{"formula": "BaMn₂Sb₂", "sg": "I4/mmm", "case": "temp. 300 K", "xc": "r²SCAN+rVV10", "median mean free path Λ of thermal energy carriers [nm]": 18, "thermal-conductivity-weighted median phonon group velocity [km/s]": 1.6, "median phonon lifetime (heat-carrying modes) [ps]": 10}
{"formula": "CoF₆MgNi", "sg": "P-31c", "case": "temp. 300 K", "xc": "r²SCAN+U", "median mean free path Λ of thermal energy carriers [nm]": 30, "thermal-conductivity-weighted median phonon group velocity [km/s]": 3.2, "median phonon lifetime (heat-carrying modes) [ps]": 8.8}